At the HSE06 level, a S_{O}-Mg_{Hf} pair in monoclinic HfO2 (charge -1, spin 1/2, on the O site with 3 Hf at a mean 2.08 Å, about C1 symmetry, nucleus: O with 3 Hf at 2.08 to 2.14 Å, 3.0 Å from the atom with the most spin) (remark: this charge is never the stable one) shows a smallest-magnitude principal value of the ¹⁷O hyperfine tensor of -3.51 MHz, an oxygen-17 hyperfine interaction tensor eigenvalue with the middle absolute value of -3.53 MHz, a ¹⁷O principal hyperfine coupling constant (largest in magnitude) of -16.0 MHz and a core-polarisation term of the isotropic ¹⁷O HFCC of 3.20 MHz.
At the rev-vdW-DF2//r²SCAN+rVV10 level, the reaction O(surface) + Cl2(g) → 2 Cl(surface) + 1/2 O2(g) on (0001)-oriented α-quartz SiO2 with 2 Cl in place of each of 4.9 O atoms per nm² of its originally bare, siloxane-bridged surface (in-plane supercell area: 1.44 nm2) (remark: not checked against measurements; a rebuilt layer, which a real surface needn't reach) shows a coverage-averaged reaction energy, 0 → this coverage of 0.37 eV.